formula & space group & system & functional & remark & result \\
\hline
hexagonal NdNiAl(11-20) & P-62m & terminated by 2 Al over 3 Ni & DFT-r2SCAN & - & work function Φ 4.0 eV \\
Lu0.625Bi0.375VO4 & I41/amd & random alloy & DFT-r2SCAN & - & volume per atom 13 Å³ per atom \\
monoclinic BaGa$_2$Si$_2$O$_8$ & C2/c & vacancy on the Si sublattice, site (0.08, 0.36, 0.52), multiplicity 8, Wyckoff letter f & r2SCAN with HSE06 band edges & further charges may be stable & number of unpaired electrons per defect of charge +2 0.00; number of unpaired electrons per defect of charge +1 1; number of unpaired electrons per defect of charge 0 0.00; number of unpaired electrons per defect of charge -2 0.00; number of unpaired electrons per defect of charge -4 0.00 \\
monoclinic ordered WSe$_{0.5}$S$_{1.5}$ & Pm & vacancy on the W sublattice, on the 1b lattice site at 0.49, 0.5, 1.0 & r2SCAN+rVV10 with HSE06 band edges & further charges may be stable & ZPL energy for hole capture by the -2 charge state 0.82 eV; Franck–Condon relaxation energy on hole trapping by the -2 charge state 0.07 eV; PL band maximum ħω_max for radiative capture of a VBM hole in charge state -2 0.76 eV; emission FWHM at 300 K for hole capture in charge state -2 0.14 eV \\
monoclinic MnNbO$_4$(100) & C2/m & terminated by O over Nb & r2SCAN+U & - & tensile surface stress τ averaged over in-plane directions 1.5 N/m \\
Bi5Ti2O12 & C2/m & - & DFT-r2SCAN & - & shortest Ti–O bond length 1.93 Å; shortest Bi–O bond length 2.25 Å \\
monoclinic Ca$_2$Ir$_2$Ge(001) & C2/c & terminated by a half layer of Ge over Ca & DFT-r2SCAN & - & tensile surface stress τ averaged over in-plane directions 1.9 N/m \\
monoclinic Al$_7$BN$_8$ & Cm & antisite B on the Al sublattice, 2a (0.52, 0, 0.0), allowed μ$_i$ giving the lowest defect ΔH$_f$ & r2SCAN with HSE06 band edges & further charges may be stable & formation energy (E$_F$ = E$_g$/2) 1.43 eV \\
monoclinic CdNpO$_2$(TeO$_3$)$_2$ & C2/m & - & r2SCAN+rVV10 & - & convex hull distance ΔE$_{hull}$ 32 meV atom⁻¹; cohesion energy 4.65 eV atom⁻¹; density ρ 6.69 g/cm3; heat of formation with spin-orbit effects included -1.814 eV atom⁻¹ \\
4H-SiC & - & complex formed by Ti incorporated on the Si sublattice and As incorporated on the Si sublattice & DFT-HSE06 & - & μ$_{spin}$(q = +1) 0 μ_B; μ$_{spin}$(q = 0) 1 μ_B \\
trigonal Mn$_3$Nb$_6$O$_{11}$(10-10) & P-3m1 & terminated by a half layer of O over MnO & r2SCAN+U & - & tensile surface stress τ averaged over in-plane directions -0.6 N/m \\
Ag2Al2TeSe3 & C2 & Se on Al's site & DFT-HSE06 & - & donor level (0/+) above E$_v$ 0.61 eV; donor level (0/+) below E$_c$ 1.58 eV; acceptor level (-/0) above E$_v$ 0.86 eV; acceptor level (-/0) below E$_c$ 1.34 eV; transition level (3-/-) above E$_v$ 2.05 eV; transition level (3-/-) below E$_c$ 0.15 eV \\
NaB3H8 & Pmmn & - & r2SCAN+rVV10 & - & E$_{exfol}$ 15.8 meV Å⁻²; exfoliation energy E$_{exf}$ 35 meV atom⁻¹; exfoliation energy without layer relaxation 19.1 meV Å⁻²; ionization potential (IP) of the isolated layer 7.42 eV \\
tetragonal Ba$_2$NiF$_6$(001) & I4/mmm & terminated by NiF$_2$ over F, from the bulk band edges & DFT-HSE06 & - & IP 7.2 eV \\
sinoite (Si$_2$N$_2$O) & - & complex formed by a vacancy on the Si sublattice and F incorporated on the O sublattice & DFT-HSE06 & the host may rearrange around F_O–v_Si(0); v_Si can rearrange into a lower defect & pair binding energy (positive means attraction) for ($\mathrm{F_{O}}$-$\mathrm{V_{Si}}$)$^{0}$ formed from $\mathrm{F_{O}}^{+}$ + $\mathrm{V_{Si}}^{-}$ 3.87 eV \\
CoNb2(P2O7)3 & P21/c & (010) surface, ending in O over O, half a plane of O and O & r2SCAN+U & - & outward relaxation of surface O atoms relative to the slab center 0.16 Å \\
rhombohedral RbTmS$_2$(10-14) & R-3m & terminated by S over RbTm & r2SCAN+rVV10 & 4f levels left out & tensile surface stress τ averaged over in-plane directions 0.6 N/m \\
chalcopyrite ZnSiP$_2$ & - & H interstitial & r2SCAN with HSE06 band edges & - & transition level (-/+) above E$_v$ 1.33 eV; transition level (-/+) below E$_c$ 0.66 eV \\
cubic Ba$_2$Ir$_3$O$_9$ & I23 & Co in dilute solid solution & DFT-r2SCAN & it replaces Ir; with a chemical potential of -0.7 eV for the replaced atom & dissolution energy from the elemental solute -1.07 eV \\
Cu3TeS3Cl & R3m & (11-20) surface, ending in half a plane of S over Cu & DFT-r2SCAN & - & outward relaxation of surface S atoms relative to the slab center 0.18 Å \\
CaTi2O5 & Pbam & Ca on Ti's site, site 4h at 0.12 0.64 0.5 & r2SCAN with HSE06 band edges & - & E$_{ZPL}$ (electron capture, initial charge -1) 2.88 eV; Franck–Condon relaxation energy on electron trapping by the -1 charge state 1.32 eV; ⟨ħω⟩ (e⁻ capture, initial q = -1) 63 meV; Huang–Rhys factor S (lower bound, electron capture, q = -1) 21.1; classical ΔE$_b$ for nonradiative electron capture at charge -1 0.46 eV; PL peak position for radiative electron capture by the -1 charge state 1.56 eV \\
tetragonal CuMg$_2$GaS$_4$ & I-42m & F incorporated on the S sublattice, at the chemical potential limit most favorable to the defect & r2SCAN with HSE06 band edges & - & formation energy (E$_F$ = E$_g$/2) 1.59 eV \\
Cd2SiAs4 & Pnma & Sn on As's site, site 4c at 0.11 0.25 0.43 & DFT-HSE06 & - & acceptor level (-/0) above E$_v$ 0.02 eV; acceptor level (-/0) below E$_c$ 0.75 eV \\
LaAlO3 & Imma & (110) surface, ending in half a plane of LaO3 over Al & DFT-r2SCAN & - & E$_{surf}$ 1.8 J/m² \\
cubic BiRhS & P2$_1$3 & small hole polaron & DFT-r2SCAN & no self-trapped carrier was found & polaron self-trapping energy 0.00 eV \\
orthorhombic CaZnO$_2$ & Pna2$_1$ & antisite Zn on the Ca sublattice, at the chemical potential limit most favorable to the defect & r2SCAN with HSE06 band edges & Its formation energy is below zero at every Fermi level, so either the crystal takes up this defect in bulk, or a competing phase that would limit it isn't listed & formation energy (E$_F$ = E$_g$/2) -0.28 eV \\
Ca4(CN2)N2 & Pnma & (001) surface, ending in Ca over N & DFT-r2SCAN & - & outward relaxation of surface Ca atoms relative to the slab center -0.07 Å \\
orthorhombic TaTe$_5$ & Cmcm & - & r2SCAN+rVV10 & - & E$_{exfol}$ 18.1 meV Å⁻²; exfoliation energy E$_{exf}$ 80 meV atom⁻¹; Fermi-level DOS of the isolated layer 0.28 per eV per atom; monolayer WF 4.15 eV; layer thickness between outermost atomic planes 4.76 Å \\
Ag2Al2Te3Se & C2 & Te vacancy, site 2a at 0 0.71 0 & DFT-HSE06 & - & transition level (0/2+) above E$_v$ 0.58 eV; transition level (0/2+) below E$_c$ 1.49 eV; acceptor level (-/0) above E$_v$ 1.29 eV; acceptor level (-/0) below E$_c$ 0.77 eV; double acceptor level (2-/-) above E$_v$ 1.64 eV; double acceptor level (2-/-) below E$_c$ 0.43 eV \\
monoclinic Al$_2$Se$_3$ & Cc & Al self-interstitial & DD-RSH-CAM & further charges may be stable & transition level (+/3+) above E$_v$ 1.61 eV; transition level (+/3+) below E$_c$ 1.88 eV; transition level (-/+) above E$_v$ 2.80 eV; transition level (-/+) below E$_c$ 0.69 eV; transition level (3-/-) above E$_v$ 3.05 eV; transition level (3-/-) below E$_c$ 0.44 eV \\
AgIn5Te8 & P-42m & (103) surface, ending in half a plane of AgIn over 2 Te & r2SCAN+rVV10 & - & outward relaxation of surface Ag atoms relative to the slab center -1.06 Å; outward relaxation of surface In atoms relative to the slab center -0.59 Å \\
monoclinic ScSe$_2$ & C2/m & Cl incorporated on the Se sublattice, most favourable growth environment for this defect, position 4i, (x, y, z) = (0.19, 0, 0.72) & r2SCAN with HSE06 band edges & - & ΔE$_f$(q = +1) with the Fermi energy at the VBM 0.40 eV; ΔE$_f$(q = 0) with the Fermi energy at the VBM 1.27 eV \\